DFT results

compound; symmetry; theory; volume [Å³/atom]
CaMgYZn; F-43m; PBEsol; 25.0